[HSE06] tetragonal ordered InP0.4Sb0.6 (I-4m2, no. 119): calculated band gap = 0.31 eV
[rVV10] tetragonal Ba2ScAsS5O (I4mm, no. 107) (remark: doubtful: it includes the strain energy of another functional's geometry): energy of mixing from Ba2ScAsO6 and Ba2ScAsS6 in the Fm-3m structure = 33.79 meV/atom
[PBEsol+DMFT] trigonal CrGa2Te4 (P-3m1, no. 164): largest lasting moment of a d shell in the paramagnet = 4.075 μB, largest instantaneous moment of a d shell = 4.196 μB
[vdW-DF2] Be2Si (Fm-3m) (remark: without LO-TO splitting): highest zone-center phonon = 397 cm-1
[vdW-DF3-opt1] Al2GaB2P5 (Cm), +4.5% uniaxial strain along [010]: volume = 17.0 Å³/atom
[r2SCAN] monoclinic Mg3ZnS2Se2 (C2, no. 5): mean distance from Mg to its 4 nearest neighbours = 2.509 Å, mean distance from Zn to its 4 nearest neighbours = 2.412 Å
[r2SCAN] hexagonal Mn3Pb (P6_3/mmc, no. 194) (remark: without LO-TO splitting): highest zone-center phonon = 209 cm-1
[MACE-MPA-0+D3(BJ) (machine-learned potential)] orthorhombic LuAuOS (Cmme, no. 67) (remark: without LO-TO splitting): highest zone-center phonon = 481 cm-1
[PET-MAD-S 1.6 (machine-learned potential)] 4H-germanium, +2.4% biaxial strain in the (11-20) plane (remark: without LO-TO splitting): highest zone-center phonon = 277 cm-1 [observed: unstrained Ge (diamond, Fd-3m): highest zone-centre phonon = 300.7 cm⁻¹ (single crystal, 298 K, Raman scattering)]
[PET-OMat-S (machine-learned potential)] tetragonal Ta3VPd4 (I4mm, no. 107): formation energy = -0.32 eV/atom
[MACE-MPA-0 (machine-learned potential)] rhombohedral FeAuF6 (R-3, no. 148), -0.8% biaxial strain in the (10-10) plane (remark: without LO-TO splitting): highest zone-center phonon = 619 cm-1
[r2SCAN] hexagonal RbCsIn2Se4 (P-6m2, no. 187), on the lattice of RbCsSc2Se4: lowest optical phonon at the zone centre (negative if imaginary) = 34.37 cm⁻¹, mean electronic relative permittivity = 6.024, long-wavelength refractive index (mean over directions) = 2.454
[PBEsol] ilmenite-type zinc metatitanate: formation energy = -2.49 eV/atom [observed: formation enthalpy = -309.1 kcal/mol (298 K)]
[r2SCAN+SOC] rhombohedral Sr2RuGa (R3m, no. 160): formation energy = -0.23 eV/atom
[PBEsol] rhombohedral Cs3NbSe3Te (R3m, no. 160): volume = 39.8 Å³/atom
[PET-OMat-S (machine-learned potential)] tetragonal Ga2GeTe (I-42d, no. 122): bulk modulus = 41 GPa